Within r2SCAN+rVV10, a tungsten-on-tin substitution in orthorhombic SnCa2O4 in Pbam (1 out of 4) is found to have a total magnetic moment per cell of 1.938 μB and a max. atomic spin moment m_s of 1.000 μB. Within r2SCAN+D4, N substituting for O in Li2CuO2 in C2/m (1 in 12) is found to have a total magnetic moment per cell of 5 μB and a max. atomic spin moment m_s of 0.641 μB. A neutral niobium vacancy defect in trigonal BiNb2K3O9 in P-3m1 (30 atoms/cell) was studied in DFT-PBEsol, where its total magnetic moment per cell equals 5 μB. A neutral oxygen vacancy defect (site 2 of 2) in rhombohedral Al2BiTiO6 in R3 (40 atoms/cell) was studied in HSE03, where its total magnetic moment per cell equals 4 μB and its max. atomic spin moment m_s equals 0.780 μB.